Simulation summary

crystal & system & functional & remark & result \\
\hline
In-Ga-Zn oxide (amorphous, 3:2:1 metal atomic ratio) & In atom (bonded to 5 O and 1 H; to 5 O without the defect; 2.22 Å from the defect) at an O vacancy holding one H (charge -1; as H on metal; the missing O was bonded to 2 In, 1 Ga and 1 Zn; nearest metals Ga at 1.9 Å, Zn at 2.1 Å, In at 2.2 Å, In at 2.4 Å and In at 3.6 Å) & DFT-r2SCAN & not checked against measurements; a learned potential made the glass; it may ionize in a larger cell; metals trap two of the electrons, and in HSE06 such forms are almost never as stable as charge +1; without the cell's charged background, about 0.2 eV higher per unit of positive charge; with the core hole its sign may differ & initial-state In 1s binding-energy shift (relative to its element's mean in the defect-free film) 0.24 eV; initial-state In 1s binding-energy shift (relative to the same atom without the defect) 0.25 eV \\
indium gallium oxide (amorphous, 2 In per 1 Ga) & In atom (bonded to 6 O; 3.62 Å from the defect) at an O vacancy holding two H (charge 0; as two H on metals; the missing O was bonded to 1 In and 2 Ga; nearest metals Ga at 2.0 Å, Ga at 2.1 Å, In at 2.4 Å, In at 2.9 Å and Ga at 3.6 Å) & DFT-r2SCAN & not checked against measurements; a learned potential made the glass; with the core hole its sign may differ & initial-state In 1s binding-energy shift (relative to its element's mean in the defect-free film) 0.50 eV; initial-state In 1s binding-energy shift (relative to the same atom without the defect) -0.09 eV \\
indium zinc oxide (amorphous, 5 In per 1 Zn) & In atom (bonded to 5 O; to 6 O without the defect; 2.86 Å from the defect) at an O vacancy (charge +2; the missing O was bonded to 3 In and 1 Zn; nearest metals Zn at 1.3 Å, In at 2.3 Å, In at 2.4 Å, In at 2.9 Å and Zn at 3.2 Å) & DFT-r2SCAN & not checked against measurements; a learned potential made the glass; includes a lasting rearrangement of the glass; without the cell's charged background, about 0.2 eV higher per unit of positive charge; with the core hole its sign may differ & initial-state In 1s binding-energy shift (relative to its element's mean in the defect-free film) 0.31 eV; initial-state In 1s binding-energy shift (relative to the same atom without the defect) 0.54 eV \\
indium zinc oxide (amorphous, 2 In per 1 Zn) & In atom (neighbours O at 2.07, 2.13, 2.17, 2.29 and 2.31 Å; H at 1.87 Å; nearest metal Zn at 3.22 Å; 1.87 Å from the defect) at an O vacancy holding two H (charge 0; as two H on metals; the missing O was bonded to 4 In; nearest metals In at 1.9 Å, In at 2.1 Å, In at 2.4 Å, In at 2.6 Å and In at 3.4 Å) & DFT-r2SCAN & not checked against measurements; a learned potential made the glass; with the core hole its sign may differ & initial-state In 1s binding-energy shift (relative to its element's mean in the defect-free film) -0.28 eV; initial-state In 1s binding-energy shift (relative to the same atom without the defect) 0.38 eV \\
In-Ga-Zn oxide (amorphous, 2:1:1 metal atomic ratio) & In atom (bonded to 5 O; 2.79 Å from the defect) at an O vacancy with one H 2.3 Å away (charge -1; as H on metal; the missing O was bonded to 1 In and 2 Ga; the metals nearest to the vacant site are Ga at 1.7 Å, In at 1.7 Å, Ga at 2.2 Å, Zn at 3.2 Å and In at 3.2 Å) & DFT-r2SCAN & not checked against measurements; a learned potential made the glass; it may ionize in a larger cell; metals trap two of the electrons, and in HSE06 such forms are almost never as stable as charge +1; without the cell's charged background, about 0.2 eV higher per unit of positive charge; with the core hole its sign may differ & initial-state In 1s binding-energy shift (relative to its element's mean in the defect-free film) 0.44 eV; initial-state In 1s binding-energy shift (relative to the same atom without the defect) 0.13 eV \\
amorphous In-Ga-Zn oxide (In:Ga:Zn = 2:1:2) & In atom (bonded to 6 O; 3.56 Å from the defect) at an O vacancy holding one H (charge -1; as H on metal; the missing O was bonded to 2 In and 1 Ga; nearest metals Ga at 1.6 Å, In at 1.6 Å, In at 2.8 Å, Ga at 3.2 Å and Zn at 3.5 Å) & DFT-r2SCAN & not checked against measurements; a learned potential made the glass; it may ionize in a larger cell; metals trap two of the electrons, and in HSE06 such forms are almost never as stable as charge +1; without the cell's charged background, about 0.2 eV higher per unit of positive charge; with the core hole its sign may differ & initial-state In 1s binding-energy shift (relative to its element's mean in the defect-free film) -0.02 eV; initial-state In 1s binding-energy shift (relative to the same atom without the defect) 0.05 eV \\
amorphous In2O3 & In atom (bonded to 6 O; 3.08 Å from the defect) at an O vacancy with one H 2.8 Å away (charge -1; as H on metal; the missing O was bonded to 4 In; the metals nearest to the vacant site are In at 1.8 Å, In at 2.1 Å, In at 2.1 Å, In at 2.6 Å and In at 3.7 Å) & DFT-r2SCAN & not checked against measurements; a learned potential made the glass; it may ionize in a larger cell; metals trap two of the electrons, and in HSE06 such forms are almost never as stable as charge +1; without the cell's charged background, about 0.2 eV higher per unit of positive charge; with the core hole its sign may differ & initial-state In 1s binding-energy shift (relative to its element's mean in the defect-free film) 0.01 eV; initial-state In 1s binding-energy shift (relative to the same atom without the defect) 0.12 eV \\
amorphous In-Zn oxide (In:Zn = 1:2) & In atom (bonded to 6 O; 3.90 Å from the defect) at interstitial H (charge -1; as H on metal; nearest metals Zn at 1.6 Å, In at 1.9 Å, Zn at 2.1 Å, Zn at 2.6 Å and Zn at 3.2 Å) & DFT-r2SCAN & not checked against measurements; a learned potential made the glass; usually not the lowest form at this charge; without the cell's charged background, about 0.2 eV higher per unit of positive charge; with the core hole its sign may differ & initial-state In 1s binding-energy shift (relative to its element's mean in the defect-free film) -0.10 eV; initial-state In 1s binding-energy shift (relative to the same atom without the defect) -0.07 eV \\
In-Ga-Zn oxide (amorphous, 10:1:1 metal atomic ratio) & In atom (with a share of the trapped electrons; neighbours O at 2.19, 2.19, 2.20 and 2.24 Å; nearest metal In at 3.01 Å; 2.76 Å from the defect) at interstitial H (charge -1; as a hydroxyl; nearest metals Ga at 2.7 Å, Zn at 2.7 Å, In at 2.8 Å, In at 3.0 Å and In at 3.2 Å) & DFT-r2SCAN & not checked against measurements; a learned potential made the glass; it may ionize in a larger cell; metals trap two of the electrons, and in HSE06 such forms are almost never as stable as charge +1; includes a lasting rearrangement of the glass; without the cell's charged background, about 0.2 eV higher per unit of positive charge; with the core hole its sign may differ & initial-state In 1s binding-energy shift (relative to its element's mean in the defect-free film) 0.30 eV; initial-state In 1s binding-energy shift (relative to the same atom without the defect) 0.06 eV \\
amorphous In-Ga oxide (In:Ga = 1:5) & In atom (with a share of the trapped electrons; neighbours O at 2.12, 2.14, 2.17 and 2.29 Å; nearest metal Ga at 2.66 Å; 1.8 Å from the defect) at an O vacancy (charge 0; the missing O was bonded to 1 In and 2 Ga; nearest metals Ga at 1.5 Å, In at 1.8 Å, Ga at 2.3 Å, Ga at 3.2 Å and Ga at 3.4 Å) & DFT-r2SCAN & not checked against measurements; a learned potential made the glass; with the core hole its sign may differ & initial-state In 1s binding-energy shift (relative to its element's mean in the defect-free film) 0.25 eV; initial-state In 1s binding-energy shift (relative to the same atom without the defect) 0.20 eV \\
In-Ga-Zn oxide (amorphous, 1:2:1 metal atomic ratio) & In atom (neighbours O at 2.11, 2.14, 2.14, 2.14 and 2.34 Å; nearest metal Ga at 3.12 Å), melt-quench model no. 6, without defects & DFT-r2SCAN & not checked against measurements; a learned potential made the glass & initial-state In 1s binding-energy shift (relative to its element's mean in the defect-free film) 0.23 eV \\
amorphous In-Ga oxide (In:Ga = 1:2) & In atom (bonded to 5 O and 1 H; to 5 O without the defect; 2.10 Å from the defect) at interstitial H (charge -1; as H on metal; nearest metals Ga at 1.8 Å, In at 2.0 Å, In at 2.1 Å, Ga at 3.0 Å and Ga at 3.6 Å) & DFT-r2SCAN & not checked against measurements; a learned potential made the glass; usually not the lowest form at this charge; without the cell's charged background, about 0.2 eV higher per unit of positive charge; with the core hole its sign may differ & initial-state In 1s binding-energy shift (relative to its element's mean in the defect-free film) 0.35 eV; initial-state In 1s binding-energy shift (relative to the same atom without the defect) 0.36 eV \\
amorphous In-Ga-Zn oxide (In:Ga:Zn = 1:4:1) & In atom (bonded to 6 O; 3.96 Å from the defect) at interstitial H (charge +1; as a hydroxyl; nearest metals Ga at 2.4 Å, In at 2.7 Å, Ga at 3.0 Å, Zn at 3.1 Å and Ga at 3.4 Å) & DFT-r2SCAN & not checked against measurements; a learned potential made the glass; without the cell's charged background, about 0.2 eV higher per unit of positive charge; with the core hole its sign may differ & initial-state In 1s binding-energy shift (relative to its element's mean in the defect-free film) -0.25 eV; initial-state In 1s binding-energy shift (relative to the same atom without the defect) 0.09 eV \\
amorphous In-Zn oxide (In:Zn = 1:5) & In atom (bonded to 6 O; 2.86 Å from the defect) at interstitial H (charge -1; as a hydroxyl; nearest metals Zn at 2.4 Å, Zn at 2.4 Å, Zn at 2.6 Å, Zn at 2.8 Å and In at 2.9 Å) & DFT-r2SCAN & not checked against measurements; a learned potential made the glass; it may ionize in a larger cell; metals trap two of the electrons, and in HSE06 such forms are almost never as stable as charge +1; without the cell's charged background, about 0.2 eV higher per unit of positive charge; with the core hole its sign may differ & initial-state In 1s binding-energy shift (relative to its element's mean in the defect-free film) -0.03 eV; initial-state In 1s binding-energy shift (relative to the same atom without the defect) 0.09 eV \\
amorphous In-Ga-Zn oxide (In:Ga:Zn = 2:3:1) & In atom (bonded to 6 O; to 5 O without the defect; 2.84 Å from the defect) at an O vacancy (charge +2; the missing O was bonded to 4 In; nearest metals In at 2.2 Å, In at 2.4 Å, In at 2.6 Å, Ga at 2.7 Å and In at 2.8 Å) & DFT-r2SCAN & not checked against measurements; a learned potential made the glass; without the cell's charged background, about 0.2 eV higher per unit of positive charge; with the core hole its sign may differ & initial-state In 1s binding-energy shift (relative to its element's mean in the defect-free film) 0.66 eV; initial-state In 1s binding-energy shift (relative to the same atom without the defect) 0.27 eV \\
In-Ga-Zn oxide (amorphous, 2:1:3 metal atomic ratio) & In atom (bonded to 5 O; to 6 O without the defect; 3.55 Å from the defect) at interstitial H (charge -1; as a hydroxyl; nearest metals Zn at 2.5 Å, In at 2.7 Å, Zn at 2.7 Å, Zn at 2.8 Å and In at 3.1 Å) & DFT-r2SCAN & not checked against measurements; a learned potential made the glass; metals trap two of the electrons, and in HSE06 such forms are almost never as stable as charge +1; includes a lasting rearrangement of the glass; without the cell's charged background, about 0.2 eV higher per unit of positive charge; with the core hole its sign may differ & initial-state In 1s binding-energy shift (relative to its element's mean in the defect-free film) 0.09 eV; initial-state In 1s binding-energy shift (relative to the same atom without the defect) -0.08 eV \\
In-Ga-Zn oxide (amorphous, 4:1:1 metal atomic ratio) & In atom (bonded to 5 O; 3.15 Å from the defect) at an O vacancy (charge +2; the missing O was bonded to 4 In; nearest metals In at 2.0 Å, In at 2.3 Å, In at 2.5 Å, In at 2.6 Å and In at 3.1 Å) & DFT-r2SCAN & not checked against measurements; a learned potential made the glass; includes a lasting rearrangement of the glass; without the cell's charged background, about 0.2 eV higher per unit of positive charge; with the core hole its sign may differ & initial-state In 1s binding-energy shift (relative to its element's mean in the defect-free film) 0.20 eV; initial-state In 1s binding-energy shift (relative to the same atom without the defect) -0.18 eV \\
amorphous In-Ga oxide (In:Ga = 1:1) & In atom (bonded to 5 O; 3.51 Å from the defect) at an O vacancy holding one H (charge +1; as H on metal; the missing O was bonded to 3 Ga; nearest metals Ga at 1.7 Å, Ga at 2.0 Å, Ga at 2.3 Å, Ga at 3.3 Å and In at 3.5 Å) & DFT-r2SCAN & not checked against measurements; a learned potential made the glass; without the cell's charged background, about 0.2 eV higher per unit of positive charge; with the core hole its sign may differ & initial-state In 1s binding-energy shift (relative to its element's mean in the defect-free film) 0.19 eV; initial-state In 1s binding-energy shift (relative to the same atom without the defect) 0.03 eV \\
indium zinc oxide (amorphous, 1 In per 1 Zn) & In atom (bonded to 5 O; 2.95 Å from the defect) at an O vacancy holding two H (charge +2; as one H on metal and a hydroxyl; the missing O was bonded to 2 In and 2 Zn; nearest metals Zn at 1.9 Å, In at 2.1 Å, Zn at 2.6 Å, In at 3.0 Å and In at 3.6 Å) & DFT-r2SCAN & not checked against measurements; a learned potential made the glass; without the cell's charged background, about 0.2 eV higher per unit of positive charge; with the core hole its sign may differ & initial-state In 1s binding-energy shift (relative to its element's mean in the defect-free film) -0.46 eV; initial-state In 1s binding-energy shift (relative to the same atom without the defect) -0.04 eV \\
indium gallium oxide (amorphous, 3 In per 1 Ga) & In atom (neighbours O at 2.02, 2.05, 2.14, 2.24 and 2.28 Å; nearest metal In at 3.13 Å), melt-quench model no. 8, without defects & DFT-r2SCAN & not checked against measurements; a learned potential made the glass & initial-state In 1s binding-energy shift (relative to its element's mean in the defect-free film) 0.20 eV \\
In-Ga-Zn oxide (amorphous, 3:1:1 metal atomic ratio) & In atom (bonded to 5 O; 3.91 Å from the defect) at interstitial H (charge -1; as H on metal; nearest metals In at 1.8 Å, In at 1.9 Å, In at 3.1 Å, In at 3.3 Å and Ga at 3.4 Å) & DFT-r2SCAN & not checked against measurements; a learned potential made the glass; usually not the lowest form at this charge; without the cell's charged background, about 0.2 eV higher per unit of positive charge; with the core hole its sign may differ & initial-state In 1s binding-energy shift (relative to its element's mean in the defect-free film) -0.32 eV; initial-state In 1s binding-energy shift (relative to the same atom without the defect) -0.27 eV \\
In-Ga-Zn oxide (amorphous, 5:1:3 metal atomic ratio) & In atom (bonded to 6 O; 2.78 Å from the defect) at an O vacancy with one H 3.0 Å away (charge -1; as H on metal; the missing O was bonded to 1 Ga and 2 Zn; the metals nearest to the vacant site are Ga at 1.6 Å, Zn at 1.7 Å, Zn at 2.0 Å, Zn at 3.0 Å and Zn at 3.2 Å) & DFT-r2SCAN & not checked against measurements; a learned potential made the glass; it may ionize in a larger cell; metals trap two of the electrons, and in HSE06 such forms are almost never as stable as charge +1; without the cell's charged background, about 0.2 eV higher per unit of positive charge; with the core hole its sign may differ & initial-state In 1s binding-energy shift (relative to its element's mean in the defect-free film) -0.01 eV; initial-state In 1s binding-energy shift (relative to the same atom without the defect) 0.03 eV \\
indium zinc oxide (amorphous, 1 In per 3 Zn) & In atom (bonded to 6 O; to 5 O without the defect; 3.56 Å from the defect) at an O vacancy holding one H (charge +1; as H on metal; the missing O was bonded to 3 In and 1 Zn; nearest metals In at 2.0 Å, In at 2.3 Å, Zn at 2.6 Å, In at 2.7 Å and In at 3.6 Å) & DFT-r2SCAN & not checked against measurements; a learned potential made the glass; without the cell's charged background, about 0.2 eV higher per unit of positive charge; with the core hole its sign may differ & initial-state In 1s binding-energy shift (relative to its element's mean in the defect-free film) -0.04 eV; initial-state In 1s binding-energy shift (relative to the same atom without the defect) 0.07 eV \\
In-Ga-Zn oxide (amorphous, 5:1:6 metal atomic ratio) & In atom (bonded to 5 O; 3.93 Å from the defect) at an O vacancy (charge +2; the missing O was bonded to 1 In, 1 Ga and 2 Zn; nearest metals Zn at 1.9 Å, Zn at 2.2 Å, Ga at 2.4 Å, In at 2.6 Å and Zn at 3.1 Å) & DFT-r2SCAN & not checked against measurements; a learned potential made the glass; without the cell's charged background, about 0.2 eV higher per unit of positive charge; with the core hole its sign may differ & initial-state In 1s binding-energy shift (relative to its element's mean in the defect-free film) -0.11 eV; initial-state In 1s binding-energy shift (relative to the same atom without the defect) -0.27 eV \\